DFT results

Formula; Symmetry; Case; Method; Remark; Highest zone-center phonon frequency [cm⁻¹]
monoclinic Cu₂Pd; C2/m; ε_[100] = -1.2%, uniaxial; MEAM (force field); without LO-TO splitting; 216
RhAuAg4; Pmmm; -; r2SCAN meta-GGA; without LO-TO splitting; 179